Simulation summary

formula  system  method  remark  E_th (thermochemical, 0 K) [eV]
gas-phase negative ion formation via e⁻ + ZnBrI → ZnI⁻ + Br  -  ωB97M-V//ωB97X-D3(BJ)  not checked against measurements  1.40
gas-phase dissociative electron attachment e⁻ + InMe2(OMe) → InMe(OMe)⁻ + CH3  -  ωB97M-V//ωB97X-D3(BJ)  not checked against measurements  0.94
gas-phase dissociative electron attachment e⁻ + PtCp(OH) → Pt(OH) + Cp⁻  -  PBE0-D3(BJ)//ωB97X-D3(BJ)  not checked against measurements  1.65
fragmentation of gaseous InH(OH) into InH and OH⁻ upon electron capture  -  r²SCAN-D4//ωB97X-D3(BJ)  not checked against measurements  0.95
gas-phase reaction e + HSCH₂CH₂SH → HSCHCH₂SH + H⁺ + 2e  parent molecule: 1,2-ethanedithiol  ωB97M-V//ωB97X-D3(BJ)  not checked against measurements  17.38
F⁻ production by DEA to gas-phase AlF₂Br with AlFBr as the neutral fragment  -  ωB97M-V//ωB97X-D3(BJ)  not checked against measurements  3.26
gas-phase dissociative ionization e⁻ + SiCl2(py) → SiCl2 + pyridine⁺ + 2 e⁻  py: pyridine  PBE0-D3(BJ)//ωB97X-D3(BJ)  not checked against measurements  10.04
gas-phase electron-impact dissociative ionization Ir(SiH₃) + e⁻ → SiH₃⁺ + Ir + 2e⁻  -  CCSD(T)//ωB97X-D3(BJ)  not checked against measurements  11.18
the gas-phase dissociative ionization e⁻ + Cu(acac)(PF3) → Cu(PF3) + acac⁺ (rearranged) + 2 e⁻  acac: acetylacetonato  r²SCAN-D4//ωB97X-D3(BJ)  not checked against measurements  13.03
gas-phase EI fragmentation SiF₂Cl₂ + e⁻ → [SiF₂Cl]⁺ + Cl + 2e⁻  -  r²SCAN-D4//ωB97X-D3(BJ)  not checked against measurements  13.50
I⁻ + InBr⁺ ion-pair channel of gas-phase InBrI under electron impact  -  PBE0-D3(BJ)//ωB97X-D3(BJ)  not checked against measurements  7.20
gas-phase negative-ion formation process AuH + e⁻ → H + Au⁻  -  CCSD(T)//ωB97X-D3(BJ)  not checked against measurements  0.82
gas-phase ion-pair formation e⁻ + AlMe(NH2) → Al(NH2)⁺ + CH3⁻ + e⁻  -  B2GP-PLYP-D3(BJ)//ωB97X-D3(BJ)  not checked against measurements  10.03
gas-phase DEA channel GaH(NH₃) + e⁻ → Ga(NH₃)⁻ (as loosely bound fragments) + H  -  PBE0-D3(BJ)//ωB97X-D3(BJ)  not checked against measurements  2.56
the gas-phase dissociative ionization e⁻ + CdH → Cd + H⁺ + 2 e⁻  -  B2GP-PLYP-D3(BJ)//ωB97X-D3(BJ)  not checked against measurements  14.19
gas-phase ion-pair formation e⁻ + GaHMeCl → GaMeCl⁺ + H⁻ + e⁻  -  r²SCAN-D4//ωB97X-D3(BJ)  not checked against measurements  9.61